Compound & Space group & System & Theory & Result & experiment \\
\hline
Ba$_{2}$SrSeO$_{6}$ & Fm-3m, No. 225 & S substitutional on O (S$_{O}$), 1 in 24 & r2SCAN & calculated largest energy gap near the Fermi level 2.816 eV; calculated occupied-unoccupied gap 2.816 eV & - \\
Ir$_{2}$CoNi & I4/mmm, No. 139 & Pt substitutional on Ni (Pt$_{Ni}$), 1 in 8 & r2SCAN & average DOS within approximately ±0.4 eV of the Fermi level 0.991 states/eV per atom; spin polarisation of the electronic states near the Fermi level 8.08 %; total spin moment m$_{s}$ of the cell 32.38 μB; largest on-site spin moment 2.196 μB & - \\
ScCl & R-3m & sheet, 1 layer & r2SCAN+D3(BJ) & mean nearest-neighbour distance 2.572 Å; thickness excluding van der Waals radii 5.723 Å; lattice parameter a 3.501 Å & - \\
InGeTe3 & R-3 & sheet, 2 layers & rVV10 & cleaving energy 0.38 J m-2 & - \\
Zr$_{4}$C$_{3}$O & Cmmm, No. 65 & neutral H interstitial (H$_{i}$), 32-atom cell, from the pure elements & MACE-MPA-0 (machine-learned potential) & formation energy 0.90 eV & - \\
SrScP & P4/nmm & (100) surface, 16.6 Å film & MS1 & work function φ 3.14 eV & - \\
Co$_{5}$PdHfGe$_{4}$ & Amm2, No. 38 & - & PET-OMat-S (machine-learned potential) & B$_{0}$ 167 GPa & - \\
rock-salt AgCl & Fm-3m & (001) surface, 10.9 Å film & r2SCAN & electron affinity χ 4.14 eV & AgCl (Fm-3m): electron affinity 3 eV \\
Ti$_{4}$MoAl$_{3}$ & Cm, No. 8 & neutral Ti vacancy (V$_{Ti}$) (next to 2 Al, 2 Mo and 8 Ti), 32-atom cell & HSE06 & average DOS within approximately ±0.4 eV of the Fermi level 0.592 states/eV per atom & - \\
ScHfIr$_{2}$ & Cmmm, No. 65 & - & PBEsol & average DOS within approximately ±0.4 eV of the Fermi level 0.534 states/eV per atom & - \\
Ca$_{5}$Zn$_{4}$Ge & P4/mmm, No. 123 & (110) face, 5.1 Å film & LDA & average DOS within approximately ±0.2 eV of the Fermi level 0.663 states/eV per atom & - \\
Mg$_{2}$Zn$_{2}$Al & P4/mbm, No. 127 & - & N12 & calculated band gap E$_{g}$ 0.00 eV & - \\